Q: What does AM05 give for Fe substituting for Ir in IrGe4 (P3121) (1 in 6) (remark: doubtful: it includes the strain energy of another functional's geometry)?
A: The substitutional energy is 0.8 eV.

Q: What does optPBE-vdW give for a Co_Ni center (next to 8 Ni and 4 Ti) in Ni13 Ti3 (P-6m2) (on 1 of 39 sublattice sites) (remark: doubtful: it includes the strain energy of another functional's geometry)?
A: The substitutional energy is 0.3 eV.